Calculated properties

At the PBEsol level, RuSbAs (P21/c) shows a Debye temperature (elastic) of 275.7 K. At the r²SCAN level, MgAg2SiS4 (I-42m) shows a Debye temperature (elastic) of 262.6 K. According to LDA, Cs2TeN2 (R-3m) has a Debye temperature (elastic) of 130.2 K. At the r²SCAN level, KLaPo2 (P63/mmc) shows a Debye temperature (elastic) of 144.5 K. At the PBEsol level, LaTaC2 (R-3m) shows a Debye temperature (elastic) of 473.5 K. According to PBEsol, Au2CaSnS3Te (Cm) has a Debye temperature (elastic) of 153.0 K. At the LDA level, MgLaCuP2 (P3m1) shows a Debye temperature (elastic) of 379.9 K. According to rVV10, PbMgSe2 (R3m) has a Debye temperature (elastic) of 155.4 K. At the PBEsol level, RbLiCdO2 (P3m1) shows a Debye temperature (elastic) of 324.7 K. According to PBEsol, Ag2SiTe3 (P21/c) has a Debye temperature (elastic) of 159.3 K. According to PET-MAD-S 1.6 (machine-learned potential), Y2InGaN4 (Amm2) has a Debye temperature (elastic) of 354.7 K. At the PBEsol level, SrPtSeO6 (P312) shows a Debye temperature (elastic) of 395.7 K.